Calculated properties

compound  space group  method  result
UMoO4  Cmmm, #65  r2SCAN+U  avg. Bader vol. (U) 15.5 Å3; avg. Bader vol. (Mo) 13.0 Å3; avg. Bader vol. (O) 13.2 Å3
NaCdAuTe2  Pccm, #49  r2SCAN+rVV10  avg. Bader vol. (Na) 9.7 Å3; avg. Bader vol. (Cd) 23.3 Å3; avg. Bader vol. (Au) 33.7 Å3; avg. Bader vol. (Te) 40.7 Å3
Ca2Ru7O18  P-1, #2  DFT-r2SCAN  avg. Bader vol. (Ca) 13.3 Å3; avg. Bader vol. (Ru) 10.2 Å3; avg. Bader vol. (O) 11.8 Å3
LuGaF6  Fm-3m, #225  DFT-r2SCAN  avg. Bader vol. (Lu) 11.9 Å3; avg. Bader vol. (Ga) 6.3 Å3; avg. Bader vol. (F) 16.3 Å3
Ni2Al5  C2/c, #15  DFT-r2SCAN  avg. Bader vol. (Ni) 27.9 Å3; avg. Bader vol. (Al) 8.6 Å3
Rb2GaAlS4  Fddd, #70  r2SCAN+rVV10  avg. Bader vol. (Rb) 29.3 Å3; avg. Bader vol. (Ga) 12.3 Å3; avg. Bader vol. (Al) 4.9 Å3; avg. Bader vol. (S) 36.5 Å3
Ti2VAu  Ama2, #40  DFT-r2SCAN  avg. Bader vol. (Ti) 11.8 Å3; avg. Bader vol. (V) 14.2 Å3; avg. Bader vol. (Au) 26.0 Å3
Sr5Pa5O18  P-1  DFT-r2SCAN  avg. Bader vol. (Sr) 16.9 Å3; avg. Bader vol. (Pa) 15.8 Å3; avg. Bader vol. (O) 15.4 Å3
Sc3Mg13  Amm2, #38  DFT-r2SCAN  avg. Bader vol. (Sc) 18.6 Å3; avg. Bader vol. (Mg) 22.0 Å3
Cu5O2(SeO3)2Cl2  P21/c  r2SCAN+U  avg. Bader vol. (Cu) 10.2 Å3; avg. Bader vol. (Se) 15.0 Å3; avg. Bader vol. (Cl) 25.1 Å3; avg. Bader vol. (O) 12.7 Å3
Mn2FeAl  P4mm  DFT-r2SCAN  avg. Bader vol. (Mn) 13.9 Å3; avg. Bader vol. (Fe) 15.2 Å3; avg. Bader vol. (Al) 10.8 Å3
Zr2Ni2InBi  I-42d, #122  DFT-r2SCAN  avg. Bader vol. (Zr) 15.6 Å3; avg. Bader vol. (Ni) 17.6 Å3; avg. Bader vol. (In) 23.3 Å3; avg. Bader vol. (Bi) 27.9 Å3
Na3Ba3SbAs2  P-62m  r2SCAN+rVV10  avg. Bader vol. (Na) 10.7 Å3; avg. Bader vol. (Ba) 30.9 Å3; avg. Bader vol. (Sb) 61.5 Å3; avg. Bader vol. (As) 47.6 Å3
Ho2MgGe2  P4/mbm, #127  DFT-r2SCAN  avg. Bader vol. (Ho) 18.4 Å3; avg. Bader vol. (Mg) 11.9 Å3; avg. Bader vol. (Ge) 30.3 Å3
ordered Cr2Ga0.5Al0.5  Cmmm, #65  DFT-r2SCAN  avg. Bader vol. (Cr) 13.2 Å3; avg. Bader vol. (Ga) 15.9 Å3; avg. Bader vol. (Al) 11.7 Å3
KAgZn2Cl6  C2/c, #15  r2SCAN+rVV10  avg. Bader vol. (K) 20.7 Å3; avg. Bader vol. (Ag) 21.4 Å3; avg. Bader vol. (Zn) 12.7 Å3; avg. Bader vol. (Cl) 32.2 Å3